Task: estimate the ωB97M-V//ωB97X-D3(BJ) result for gaseous IrI⁻ (quartet, anion of: iridium monoiodide) (remark: a ground state's spin is unsure).
Answer: ΔE_elec (doublet − quartet) 0.04 eV

Task: estimate the B2GP-PLYP-D3(BJ)//ωB97X-D3(BJ) result for gaseous ZrCl (name: zirconium monochloride) (remark: a ground state's spin is unsure).
Answer: ΔE_elec (doublet − quartet) 0.06 eV

Task: estimate the B2GP-PLYP-D3(BJ)//ωB97X-D3(BJ) result for gaseous Ti(NH3)⁺ (quartet, cation of: amminetitanium) (remark: the doublet is spin-contaminated, so the true gap may differ much).
Answer: ΔE_elec (doublet − quartet) 0.45 eV

Task: estimate the ωB97M-V//ωB97X-D3(BJ) result for gaseous Re(O)Me⁻ (quartet, anion of: methyloxorhenium) (remark: a ground state's spin is unsure).
Answer: ΔE_elec (doublet − quartet) 0.05 eV

Task: estimate the B2GP-PLYP-D3(BJ)//ωB97X-D3(BJ) result for gaseous NiO⁺ (quartet, cation of: nickel monoxide) (remark: the doublet is spin-contaminated, so the true gap may differ much).
Answer: ΔE_elec (doublet − quartet) 0.46 eV

Task: estimate the ωB97M-V//ωB97X-D3(BJ) result for gaseous IrCl3(OH) (name: trichloro(hydroxo)iridium).
Answer: ΔE_elec (doublet − quartet) 0.15 eV

Q: What does B2GP-PLYP-D3(BJ)//ωB97X-D3(BJ) give for gaseous Mo(CO)(NH3)⁻ (quartet, anion of: ammine(carbonyl)molybdenum) (remark: the doublet is spin-contaminated, so the true gap may differ much)?
A: The ΔE_elec (doublet − quartet) is 0.14 eV.

Q: What does PBE0-D3(BJ)//ωB97X-D3(BJ) give for gaseous MnI(CO)2⁻ (quartet, anion of: dicarbonyliodomanganese) (remark: the doublet is spin-contaminated, so the true gap may differ much)?
A: The ΔE_elec (doublet − quartet) is 0.42 eV.

Task: estimate the ωB97M-V//ωB97X-D3(BJ) result for gaseous FeCpCl(CO)⁻ (quartet, anion of: carbonylchloro(cyclopentadienyl)iron) (remark: a ground state's spin is unsure).
Answer: ΔE_elec (doublet − quartet) 0.06 eV

Q: What does ωB97M-V//ωB97X-D3(BJ) give for gaseous RuCl2(CO)⁺ (quartet, cation of: carbonyldichlororuthenium) (remark: a ground state's spin is unsure)?
A: The ΔE_elec (doublet − quartet) is 0.11 eV.

Q: What does PBE0-D3(BJ)//ωB97X-D3(BJ) give for gaseous Ru(PMe3)⁺ (quartet, cation of: (trimethylphosphine)ruthenium) (remark: the doublet is spin-contaminated, so the true gap may differ much)?
A: The ΔE_elec (doublet − quartet) is 0.56 eV.

Task: estimate the B2GP-PLYP-D3(BJ)//ωB97X-D3(BJ) result for gaseous TiI2⁻ (quartet, anion of: titanium diiodide) (remark: a ground state's spin is unsure).
Answer: ΔE_elec (doublet − quartet) 0.29 eV

Q: What does PBE0-D3(BJ)//ωB97X-D3(BJ) give for gaseous Ru(allyl)Br⁺ (quartet, cation of: (allyl)bromoruthenium) (remark: a ground state's spin is unsure)?
A: The ΔE_elec (doublet − quartet) is 0.15 eV.

Task: estimate the PBE0-D3(BJ)//ωB97X-D3(BJ) result for gaseous HfCp2⁻ (quartet, anion of: bis(cyclopentadienyl)hafnium) (remark: more diffuse functions might bind the anion more).
Answer: ΔE_elec (doublet − quartet) 0.24 eV

Task: estimate the r2SCAN-D4//ωB97X-D3(BJ) result for gaseous TaF(OH) (name: fluoro(hydroxo)tantalum) (remark: the doublet is spin-contaminated, so the true gap may differ much; a ground state's spin is unsure).
Answer: ΔE_elec (doublet − quartet) 0.06 eV

Q: What does r2SCAN-D4//ωB97X-D3(BJ) give for gaseous RhOF⁻ (quartet, anion of: fluorooxorhodium) (remark: the doublet is spin-contaminated, so the true gap may differ much)?
A: The ΔE_elec (doublet − quartet) is 0.15 eV.

Task: estimate the B2GP-PLYP-D3(BJ)//ωB97X-D3(BJ) result for gaseous CoCl2(PMe3) (name: dichloro(trimethylphosphine)cobalt) (remark: the doublet is spin-contaminated, so the true gap may differ much).
Answer: ΔE_elec (doublet − quartet) 0.60 eV

Task: estimate the r2SCAN-D4//ωB97X-D3(BJ) result for gaseous Nb(NH2)2 (name: diamidoniobium) (remark: the doublet is spin-contaminated, so the true gap may differ much).
Answer: ΔE_elec (doublet − quartet) 0.33 eV

Q: What does r2SCAN-D4//ωB97X-D3(BJ) give for gaseous Nb(NtBu)(OH)⁻ (quartet, anion of: (tert-butylimido)(hydroxo)niobium) (remark: the doublet is spin-contaminated, so the true gap may differ much; a ground state's spin is unsure)?
A: The ΔE_elec (doublet − quartet) is 0.15 eV.

Q: What does B2GP-PLYP-D3(BJ)//ωB97X-D3(BJ) give for gaseous Nb(NtBu)Br⁻ (quartet, anion of: bromo(tert-butylimido)niobium) (remark: the doublet is spin-contaminated, so the true gap may differ much)?
A: The ΔE_elec (doublet − quartet) is 0.17 eV.

Task: estimate the ωB97M-V//ωB97X-D3(BJ) result for gaseous Co(allyl)⁻ (quartet, anion of: (allyl)cobalt) (remark: the doublet is spin-contaminated, so the true gap may differ much; a ground state's spin is unsure).
Answer: ΔE_elec (doublet − quartet) 0.12 eV

Q: What does r2SCAN-D4//ωB97X-D3(BJ) give for gaseous Co(tmeda) (name: (tetramethylethylenediamine)cobalt) (remark: the doublet is spin-contaminated, so the true gap may differ much; a ground state's spin is unsure)?
A: The ΔE_elec (doublet − quartet) is 0.27 eV.

Q: What does B2GP-PLYP-D3(BJ)//ωB97X-D3(BJ) give for gaseous RhBr3⁺ (quartet, cation of: rhodium tribromide) (remark: a ground state's spin is unsure; the ion may have a lower form)?
A: The ΔE_elec (doublet − quartet) is 0.36 eV.

Q: What does B2GP-PLYP-D3(BJ)//ωB97X-D3(BJ) give for gaseous ReI4 (name: rhenium tetraiodide)?
A: The ΔE_elec (doublet − quartet) is 0.03 eV.

Q: What does r2SCAN-D4//ωB97X-D3(BJ) give for gaseous MoCl3(OEt)⁻ (quartet, anion of: trichloro(ethoxo)molybdenum) (remark: the doublet is spin-contaminated, so the true gap may differ much)?
A: The ΔE_elec (doublet − quartet) is 0.51 eV.

Task: estimate the B2GP-PLYP-D3(BJ)//ωB97X-D3(BJ) result for gaseous ReOCl⁺ (quartet, cation of: chlorooxorhenium) (remark: the doublet is spin-contaminated, so the true gap may differ much).
Answer: ΔE_elec (doublet − quartet) 0.27 eV

Task: estimate the r2SCAN-D4//ωB97X-D3(BJ) result for gaseous IrI⁺ (quartet, cation of: iridium monoiodide) (remark: the doublet is spin-contaminated, so the true gap may differ much; the ion may have a lower form).
Answer: ΔE_elec (doublet − quartet) 0.52 eV

Task: estimate the r2SCAN-D4//ωB97X-D3(BJ) result for gaseous WO(NH2) (name: amidooxotungsten) (remark: the doublet is spin-contaminated, so the true gap may differ much).
Answer: ΔE_elec (doublet − quartet) 0.22 eV

Q: What does ωB97M-V//ωB97X-D3(BJ) give for gaseous RhFCl2⁻ (quartet, anion of: dichlorofluororhodium) (remark: a ground state's spin is unsure)?
A: The ΔE_elec (doublet − quartet) is -0.04 eV.

Q: What does r2SCAN-D4//ωB97X-D3(BJ) give for gaseous Mo(OH)4⁻ (quartet, anion of: tetrahydroxomolybdenum) (remark: a ground state's spin is unsure)?
A: The ΔE_elec (doublet − quartet) is 0.20 eV.

Q: What does r2SCAN-D4//ωB97X-D3(BJ) give for gaseous Mo(EtCp)2⁺ (quartet, cation of: bis(ethylcyclopentadienyl)molybdenum)?
A: The ΔE_elec (doublet − quartet) is 0.27 eV.

Q: What does ωB97M-V//ωB97X-D3(BJ) give for gaseous CoMe2 (name: dimethylcobalt)?
A: The ΔE_elec (doublet − quartet) is 0.58 eV.